Ca₁₀Sn₆F (I-42m, no. 121)
functional: r2SCAN
field gradient Vzz (F): 0.81 ×10²¹ V/m²
field gradient's asymmetry (F): 0.00

V₂O(PO₄)₂ (Pnma, no. 62)
functional: r2SCAN+U
electron mass (along b): 30 m_e
electron mass (along a): 35 m_e

La₅Ag₂Au₅ (C2/m, no. 12)
functional: r2SCAN
volume: 26 Å³/atom

Sc₂MgRh₄Ga (R-3m, no. 166)
functional: r2SCAN
electrons per atom (filled shells, Ga 4p): 2.2
band centre from the Fermi level (filled shells, Ga 4p): -3.39 eV

LiAgPuF₆ (P-31c, no. 163)
functional: r2SCAN
nearest neighbours (Li–F): 2.04 Å
nearest neighbours (Pu–F): 2.17 Å
nearest neighbours (Ag–F): 2.44 Å

MgHf3Ru2 (P4/mmm)
functional: r2SCAN
plasma frequency: 2.46 eV
rms Fermi velocity: 4.43 ×10⁵ m/s
resistivity times mean free path: 40.7 ×10⁻¹⁶ Ω m²

Rb₂MnBr₄ (I4/mmm, no. 139)
functional: HSE06
sizes of the largest moments within atomic spheres (Mn): 4.51 μB

TaAsO₄ (P-1, no. 2)
functional: r2SCAN
elastic constant (C44): 33.2 GPa
elastic constant (C55): 41.7 GPa
elastic constant (C66): 60.7 GPa
elastic constant (C14): 6.6 GPa
elastic constant (C15): 8.3 GPa
elastic constant (C16): 6.1 GPa

CoCr₄Te₈ (P-3m1, no. 164)
functional: r2SCAN
electrons per atom (filled shells, Co 3d): 7.9
band centre from the Fermi level (filled shells, Co 3d): -1.55 eV
electrons per atom (filled shells, Cr 3d): 4.9
band centre from the Fermi level (filled shells, Cr 3d): -2.17 eV
electrons per atom (filled shells, Te 5s): 1.8
band centre from the Fermi level (filled shells, Te 5s): -11.26 eV

Sc2RhGa2 (P4/mbm)
functional: r2SCAN
resistivity times mean free path along worst axis: 45.5 ×10⁻¹⁶ Ω m²

HfTiCo₂Ir₂Ga₂ (P-4m2, no. 115)
functional: r2SCAN
plasma frequency: 3.25 eV
rms Fermi velocity: 4.32 ×10⁵ m/s
resistivity times mean free path: 21.6 ×10⁻¹⁶ Ω m²
lowest plasma frequency: 3.19 eV
highest plasma frequency: 3.27 eV
resistivity times mean free path along best axis: 21.6 ×10⁻¹⁶ Ω m²

CsRb2Na3I6 (C2/m)
functional: r2SCAN+rVV10
energy above hull: 32 meV/atom
cohesive energy: 2.79 eV/atom
density: 3.81 g/cm³
formation energy with spin-orbit coupling: -1.560 eV/atom

Mg₂Pd₈Bi (C2/m, no. 12)
functional: r2SCAN
unscreened plasma energy of free electrons: 4.01 eV
least unscreened plasma energy over polarisations: 3.26 eV
plasmonic quality −ε1/ε2 at 633 nm: 0.42
sunlight absorbed by an opaque piece: 35 %
daylight through a 10 nm film: 26 %
width of hyperbolic range: 0.00 eV

CuPd₂S₄ (Cmmm, no. 65)
functional: r2SCAN
volume: 18 Å³/atom

Pd₂PtTe₂ (Ibam, no. 72)
functional: r2SCAN
plasma frequency: 3.73 eV
rms Fermi velocity: 3.94 ×10⁵ m/s
resistivity times mean free path: 15.2 ×10⁻¹⁶ Ω m²
lowest plasma frequency: 3.36 eV
highest plasma frequency: 3.91 eV
resistivity times mean free path along best axis: 13.4 ×10⁻¹⁶ Ω m²

Sn₄SeBr₆ (Cm, no. 8)
functional: r2SCAN+rVV10
energy of formation: -0.7 eV/atom